Calculations on Hf2 O5 Se2 Y2 (No. 139) with r2SCAN with independent particles and HSE06's gap, at long wavelengths yield a Δn(ω→0) in the IPA of 0.005 and an independent-particle refractive index in the long-wavelength limit of 2.28. With r2SCAN+U with independent particles and r2SCAN+U's gap, at long wavelengths, we obtain for paramelaconite (Cu$_4$O$_3$) a Δn(ω→0) in the IPA of 0.096 and an independent-particle refractive index in the long-wavelength limit of 2.62. With r2SCAN with independent particles and HSE06's gap, at long wavelengths, we obtain for TaO(PO$_4$) (tantalum oxyphosphate) (No. 62) a Δn(ω→0) in the IPA of 0.051 and an independent-particle refractive index in the long-wavelength limit of 1.79. With r2SCAN with independent particles and HSE06's gap, at long wavelengths, we obtain for Cd2 P2 Sr1 (No. 164) a Δn(ω→0) in the IPA of 0.069 and an independent-particle refractive index in the long-wavelength limit of 3.07. With r2SCAN with independent particles and HSE06's gap, at long wavelengths, we obtain for CaSnO$_3$ (calcium stannate) (No. 148) a Δn(ω→0) in the IPA of 0.038 and an independent-particle refractive index in the long-wavelength limit of 1.84. Calculations on La2 O5 Sr2 (No. 63) with an independent-particle absorption spectrum (r2SCAN, shifted to HSE06's gap) yield a Δn(ω→0) in the IPA of 0.053, a polarization anisotropy of the absorption onset of 0.21 eV, an independent-particle refractive index in the long-wavelength limit of 1.92, an ion-clamped dielectric constant within the independent-particle approximation (IPA) of 3.68, an absorption coefficient at 589 nm of 0.00 per μm and a birefringence Δn at 589 nm for a photon energy below the direct gap of 0.058. With r2SCAN with independent particles and HSE06's gap, at long wavelengths, we obtain for Ag1 In2 Sb1 Te2 (No. 119) a Δn(ω→0) in the IPA of 0.035 and an independent-particle refractive index in the long-wavelength limit of 3.23. Calculations on In2Si2O7 (C2/m) with r2SCAN with independent particles and HSE06's gap, at long wavelengths yield a Δn(ω→0) in the IPA of 0.064 and an independent-particle refractive index in the long-wavelength limit of 1.74. With r2SCAN+rVV10 with independent particles and HSE06's gap, at long wavelengths, we obtain for Ge1 Mg2 N4 Si1 (No. 31) a Δn(ω→0) in the IPA of 0.042 and an independent-particle refractive index in the long-wavelength limit of 2.04. Calculations on B2 O6 Pb3 (No. 12) with r2SCAN with independent particles and HSE06's gap, at long wavelengths yield a Δn(ω→0) in the IPA of 0.118 and an independent-particle refractive index in the long-wavelength limit of 2.01. With r2SCAN+rVV10 with independent particles and HSE06's gap, at long wavelengths, we obtain for chalcopyrite MgSnAs$_2$ a Δn(ω→0) in the IPA of 0.044 and an independent-particle refractive index in the long-wavelength limit of 3.09. Calculations on MgCd4S5 (I-4) with r2SCAN with independent particles and G0W0's gap, at long wavelengths yield a Δn(ω→0) in the IPA of 0.001 and an independent-particle refractive index in the long-wavelength limit of 2.18. Calculations on Hf1 N4 Zr2 (No. 63) with r2SCAN with independent particles and HSE06's gap, at long wavelengths yield a Δn(ω→0) in the IPA of 0.393 and an independent-particle refractive index in the long-wavelength limit of 3.15. Calculations on hexagonal gadolinium indate with r2SCAN with independent particles and HSE06's gap, at long wavelengths yield a Δn(ω→0) in the IPA of 0.006 and an independent-particle refractive index in the long-wavelength limit of 1.98. With r2SCAN with independent particles and HSE06's gap, at long wavelengths, we obtain for inverse perovskite Sr$_3$GeO (No. 62) a Δn(ω→0) in the IPA of 0.012 and an independent-particle refractive index in the long-wavelength limit of 3.34.